Calculated properties

## wurtzite Al0.67Sc0.33N(0001) capacitor with short-circuited W(110) electrodes, t = 10 cation layers, ordered zigzag chains of minority cations, bcc W strained to film, monodomain, abrupt interfaces
HSE06 band edges on the r2SCAN+rVV10 line-up results
remark: this method missed its lab check
electron barrier height for polarization directed away from the interface: 1.30 eV
Schottky barrier for electrons ΦBn (P toward the contact): 1.83 eV
hole Schottky barrier height with polarization pointing away from the interface: 2.94 eV
φBp at the interface where P points from the film into the electrode: 2.42 eV

## a shorted capacitor of polar (Pca21) Hf0.5Zr0.5O2 (001) between Ti-ended TiN(111) electrodes, 8 cation planes thick, ordered alloy, rock-salt TiN strained to fit the film, abrupt single-domain model, polarization counted from cubic fluorite, with 1/2 H added for each outermost cation at its top interface, polarized toward the top interface
r2SCAN+rVV10 results
remark: the same calculation in HSE06 missed its lab check
electron barrier height for polarization directed away from the interface: 1.01 eV
Schottky barrier for electrons ΦBn (P toward the contact): 1.47 eV
hole Schottky barrier height with polarization pointing away from the interface: 3.62 eV
φBp at the interface where P points from the film into the electrode: 3.15 eV

## shorted Hf0.5Zr0.5O2-based FeCAP (Pca21 phase, (111) orientation) with Pt(111) electrodes, 6 cation planes thick, ordered alloy, fcc Pt strained to fit the film, abrupt single-domain model, polarization counted from cubic fluorite, with Si in place of all the outermost cations at its top interface, polarized toward the top interface
LDA on r2SCAN+rVV10 geometries results
remark: the same calculation in HSE06 missed its lab check; an electrode reconstructed; rough, as the potential in the film isn't linear
electron barrier height for polarization directed away from the interface: 1.89 eV
Schottky barrier for electrons ΦBn (P toward the contact): 1.48 eV
hole Schottky barrier height with polarization pointing away from the interface: 2.03 eV
φBp at the interface where P points from the film into the electrode: 2.43 eV

## wurtzite Al0.67Sc0.33N(0001) capacitor with short-circuited Mo(110) electrodes, 8 cation planes thick, ordered alloy with zigzag chains of the rarer cation, at -1% biaxial strain, bcc Mo strained to fit the film, abrupt single-domain model
LDA on r2SCAN+rVV10 geometries results
remark: the same calculation in HSE06 missed its lab check; the electrode is strained by up to 5.3%
electron barrier height for polarization directed away from the interface: 0.76 eV
Schottky barrier for electrons ΦBn (P toward the contact): 0.65 eV
hole Schottky barrier height with polarization pointing away from the interface: 2.02 eV
φBp at the interface where P points from the film into the electrode: 2.13 eV

## TiN/Al0.67Sc0.33N/TiN stack in short circuit ((0001)-oriented wurtzite film, Ti-terminated (111) electrodes), 8 cation planes thick, ordered alloy with zigzag chains of the rarer cation, rock-salt TiN strained to fit the film, single domain, with Al in place of the metal of the electrode's first plane at its top interface, polarized toward the top interface
r2SCAN+rVV10 results
remark: the same calculation in HSE06 missed its lab check; the electrode is strained by up to 5.6%
electron barrier height for polarization directed away from the interface: 0.67 eV
Schottky barrier for electrons ΦBn (P toward the contact): 1.65 eV
hole Schottky barrier height with polarization pointing away from the interface: 2.71 eV
φBp at the interface where P points from the film into the electrode: 1.73 eV